Calculated properties

Within r²SCAN+rVV10, the etch step *RhCl + *Cl → RhCl2(g) (the Rh is an adatom, and takes Cl from the terrace) on (111) surface of rhodium carrying 4.0 Cl per nm² on the terrace (0.99 nm² supercell) (remark: r2SCAN+rVV10's magnetism here may be an artefact) is found to have a r(Rh-Cl) at the TS, bond formed of 2.66 Å, a Rh-Cl interatomic distance at the saddle point, shorter of two bonds the reaction breaks of 2.40 Å, a r‡(Rh-Cl), longer of two cleaved bonds of 2.64 Å and a ν_imag of the transition state (lower bound) of 83 cm-1.